DFT results

ferroelectric lithium metatantalate (No. 161) by DFT (PBEsol) (remark: without LO-TO splitting) → top zone-centre optical mode 906 cm^-1